DFT results

α-cristobalite SiO2(101) with 4.9 single silanols per nm², reaction O-Zr(NMe2)3* + NH2 → O-Zr(NMe2)2(NMeCH2)* + NH3 (hydrogen abstraction by a radical; following O-H* + Zr(NMe2)4 → O-Zr(NMe2)3* + HNMe2; the grafted Zr is bonded to one O and one OH of the surface), 1.63 nm² cell by ωB97M-V//r²SCAN+rVV10 (remark: not checked against measurements; the starting surface has a lower form) → ΔE$_{ads}$ before reaction (negative if bound) -0.02 eV, reaction energy after desorption of the gaseous product, relative to the separated reactants -0.96 eV, energy change from separated reactants to products still adsorbed on the surface -1.11 eV, desorption energy E$_{des}$ (gaseous product) 0.14 eV